Zn5Se4S (space group I-4) / r2SCAN+rVV10 / magnetic moment per atom: 0.00 Bohr magnetons per atom
orthorhombic FeNiSi (space group No. 62) / r2SCAN+rVV10 / magnetic moment per atom: 0.00 Bohr magnetons per atom
CuPdSe4 (space group P2/c) / DFT-r2SCAN / magnetic moment per atom: 0.00 Bohr magnetons per atom
orthorhombic LiMgPO4 (space group No. 62) / DFT-r2SCAN / magnetic moment per atom: 0.00 Bohr magnetons per atom
trigonal Ba4Ir2O9 (space group No. 164) / DFT-r2SCAN (remark: the magnetic order is undecided) / magnetic moment per atom: 0.27 Bohr magnetons per atom
monoclinic KTbGeS4 (space group No. 4) / DFT-r2SCAN (remark: 4f moments left out) / magnetic moment per atom: 0.00 Bohr magnetons per atom
triclinic In11TiMo12O48 (space group No. 1) / r2SCAN+U / magnetic moment per atom: 0.18 Bohr magnetons per atom
hexagonal Y3Tl (space group No. 194) / DFT-r2SCAN / magnetic moment per atom: 0.47 Bohr magnetons per atom
orthorhombic ZrNiZn4 (space group No. 51) / DFT-r2SCAN / magnetic moment per atom: 0.00 Bohr magnetons per atom
tetragonal Sc2InSe (space group No. 129) / r2SCAN+rVV10 / magnetic moment per atom: 0.00 Bohr magnetons per atom
orthorhombic LuNiO3 / DFT-r2SCAN / magnetic moment per atom: 0.20 Bohr magnetons per atom
orthorhombic HSiAsO3 (space group No. 62) / r2SCAN+D4 / magnetic moment per atom: 0.00 Bohr magnetons per atom
orthorhombic FePt15Se16 (space group No. 42) / DFT-r2SCAN (remark: the magnetic order is undecided) / magnetic moment per atom: 0.12 Bohr magnetons per atom
CaSi7P10 (space group P1) / DFT-r2SCAN / magnetic moment per atom: 0.00 Bohr magnetons per atom
tetragonal Fe3Pt4Cu (space group No. 123) / DFT-r2SCAN / magnetic moment per atom: 1.37 Bohr magnetons per atom
La3BeScS7 (space group P63) / DFT-r2SCAN / magnetic moment per atom: 0.00 Bohr magnetons per atom
tetragonal CrNi31 (space group No. 139) / DFT-r2SCAN / magnetic moment per atom: 0.78 Bohr magnetons per atom
Ca2PCl (space group R-3m) / DFT-r2SCAN / magnetic moment per atom: 0.00 Bohr magnetons per atom
Sc2MgIr3 (space group Cmmm) / DFT-r2SCAN / magnetic moment per atom: 0.00 Bohr magnetons per atom
tetragonal VO(AsO4) (space group No. 85) / r2SCAN+U / magnetic moment per atom: 0.00 Bohr magnetons per atom
orthorhombic LaRh5Si2 (space group No. 71) / DFT-r2SCAN / magnetic moment per atom: 0.00 Bohr magnetons per atom
Pt2Ag (space group Pnma) / DFT-r2SCAN / magnetic moment per atom: 0.00 Bohr magnetons per atom
TlDyTe4 (space group P4/nbm) / DFT-r2SCAN (remark: 4f moments left out) / magnetic moment per atom: 0.00 Bohr magnetons per atom
alpha-BiB3O6 (space group C2) / DFT-r2SCAN / magnetic moment per atom: 0.00 Bohr magnetons per atom
1T-TiSe2 / optB86b-vdW / magnetic moment per atom: 0.00 Bohr magnetons per atom
hexagonal Au2Bi3 (space group No. 194) / r2SCAN+rVV10 / magnetic moment per atom: 0.00 Bohr magnetons per atom
NiTi4V7O28 (space group R3) / DFT-r2SCAN (remark: the magnetic order is undecided) / magnetic moment per atom: 0.12 Bohr magnetons per atom
α-Li2O / DFT-HSE06 / magnetic moment per atom: 0.00 Bohr magnetons per atom
Bi4As2S3 (space group P-3m1) / HSE06+D3 / magnetic moment per atom: 0.00 Bohr magnetons per atom
tetragonal CaCu6Ge2 (space group No. 139) / r2SCAN+rVV10 / magnetic moment per atom: 0.00 Bohr magnetons per atom
Ge2Te2Se (space group Fdd2) / r2SCAN+rVV10 / magnetic moment per atom: 0.00 Bohr magnetons per atom
Sc4HfN5 (space group Immm) / DFT-r2SCAN / magnetic moment per atom: 0.00 Bohr magnetons per atom